{"formula": "Nb3N2", "sg": "#167", "xc": "r2SCAN meta-GGA", "interband part of Im ε(ω) at a photon energy of 0.5 eV": 35, "interband part of Im ε(ω) at a photon energy of 0.75 eV": 27, "interband part of Im ε(ω) at a photon energy of 1 eV": 30, "interband part of Im ε(ω) at a photon energy of 1.25 eV": 37, "interband part of Im ε(ω) at a photon energy of 1.5 eV": 31, "interband part of Im ε(ω) at a photon energy of 2 eV": 23}
{"formula": "Ra2GaGeN", "sg": "#11", "xc": "r²SCAN+rVV10", "calculated smallest direct gap including spin–orbit coupling (SOC) [eV]": 0.45}
{"formula": "V4SnC2As", "sg": "#187", "xc": "r2SCAN meta-GGA", "Drude plasma frequency [eV]": 3.59, "rms band velocity at the Fermi level [×10⁵ m/s]": 3.51, "λ × ρ_0 [×10⁻¹⁶ Ω m²]": 15.1, "minimum plasma energy ħω_p [eV]": 2.96, "ω_p,max [eV]": 3.87, "resistivity–mean free path product along the best axis [×10⁻¹⁶ Ω m²]": 12.8}
{"formula": "Mg2CoSi2", "sg": "C2/m", "xc": "r2SCAN meta-GGA", "remark": "metallic, and in good metals electrons carry most of the heat", "bulk modulus divided by modulus of rigidity": 1.76, "longitudinal acoustic velocity [km/s]": 7.09, "transverse speed of sound [km/s]": 4.03, "Debye-averaged speed of sound [km/s]": 4.48, "T_Debye [K]": 535, "minimum phonon thermal conductivity [W/(m·K)]": 1.4}